Simulation summary

We ran PET-OMAD-S (machine-learned potential) on the Ta2NbSi2(100) surface (P4/mbm) (6.7 Å film) and found that its surface energy is 2.68 J/m2.
We ran r²SCAN on Y3NbO7 (C2221) and found that its formation energy is -3.71 eV/atom.
We ran r²SCAN on Al5AsTeSe3 (Imm2) and found that its density of states within about 0.4 eV of the Fermi level is 0.324 states/eV per atom, its shear modulus (Hill average) is 15.90 GPa, its Young's modulus (Hill average) is 43.60 GPa, its highest zone-centre vibration of the computed cell is 269.7 cm⁻¹, its Poisson's ratio (Hill average) is 0.371 and its longitudinal speed of sound in a polycrystal is 4.125 km/s.
We ran TM on a free-standing 2D crystal of TaSeTe (P3m1) (2 layers) (remark: doubtful) and found that its work function is 4.74 eV.
When Ba3InSe4Br (Fmmm) is calculated with HSE06, the lattice constant a is 12.37 Å, the lattice constant b is 12.37 Å and the lattice constant c is 15.04 Å.
We ran r2SCAN-L on Ca5Cu2Cd (Fmmm) and found that its density of states within about 0.4 eV of the Fermi level is 0.695 states/eV per atom.
We ran PBEsol on the Ca2GaAl2(010) surface (C2/m) (4.5 Å film) and found that its surface energy is 0.92 J/m2.
When the WPt2Cu(110) surface (P4/mmm) (3.9 Å film) is calculated with r²SCAN, the surface energy is 2.38 J/m2.
When the (11-20) surface of Ga2AlBAs4 (R3m) (5.8 Å film) is calculated with BEEF-vdW (remark: doubtful: it includes the strain energy of another functional's geometry), the surface energy is 0.55 J/m2.
We ran r²SCAN on O_{i}⁰ in NbSn5 (Pmma) (24-atom cell, Sn-rich) and found that its formation energy is -1.94 eV.
We ran r²SCAN on Cd2SnSiP4 (I-4) and found that its electron effective mass is 0.14 m_e.
We ran r²SCAN on Ca3LaPt2Si2 (Pm) and found that its volume is 24.8 Å³/atom.
We ran PBEsol on Nb6Mo5Al (C2/m) and found that its density of states within about 0.4 eV of the Fermi level is 0.649 states/eV per atom.
When V_{Co}⁰ in BaCo2P2O8 (R-3) (52-atom cell) is calculated with r²SCAN, the net spin moment of the cell is 23 μB and the largest spin moment on one atom is 2.817 μB.
When H_{i}⁰ in La6TaO12 (R-3) (38-atom cell) is calculated with HSE06, the density of states within about 0.4 eV of the Fermi level is 0.604 states/eV per atom.
We ran r2SCAN+D3(BJ) on a free-standing 2D crystal of 1T-SnSSe (5 layers) and found that its electron effective mass is 0.35 m_e.
When the Ta2TiO6(001) surface (P42/mnm) (4.4 Å film) is calculated with PBEsol, the magnetic moment is 0.00 μB/atom.
We ran PBEsol on the Ir4CuGa3(100) surface (I4/mmm) (4.2 Å film) and found that its work function is 5.06 eV.
When Au2AsPO8 (P-4) is calculated with PBEsol, the mean electronic relative permittivity is 5.105 and the long-wavelength refractive index (mean over directions) is 2.260.
When the BaPd2Al5(010) surface (Immm) (7.3 Å film) is calculated with r2SCAN+SOC, the density of states within about 0.2 eV of the Fermi level is 0.610 states/eV per atom.
We ran HSE06 on Co3RhSb8 (P1) and found that its computed band gap is 0.00 eV.
We ran r²SCAN on Sc5SiSe5 (C2/m) and found that its mean distance from Se to its 4 nearest neighbours is 2.727 Å.
When Co4Cu3NiP4 (I-42m) is calculated with r²SCAN, the formation energy is -0.18 eV/atom.
We ran PBEsol on a neutral Ar interstitial in LiRhSe2 (P-3m1) (36-atom cell) and found that its median energy of the optical transitions is 1.706 eV.